| Crystal | Case | Functional | Remark | Result |
|---|---|---|---|---|
| clean β-Si3N4(0001) slab | surface Si atom (bonded to 3 N, and to C of the adsorbate; 0.2 Å below the adsorbate-free surface's top heavy atom) beside intact adsorbed GaEt3, 0.67 nm⁻² coverage | r2SCAN on r2SCAN+rVV10 geometries | the surface is metastable, as it has a lower form; partly dissociated, with a bond stretched by over 18%; at best metastable, as a reacted form is lower | initial-state Bader charge of Si (no core hole) 2.99 e; Bader charge of Si with the core hole (hole charge included) 2.68 e |
| bare Cu(111) | Si atom (bonded to 4 O) of intact adsorbed Si(OMe)4, coverage 1.14 per nm² | r2SCAN on r2SCAN+rVV10 geometries | - | initial-state Bader charge of Si (no core hole) 3.19 e |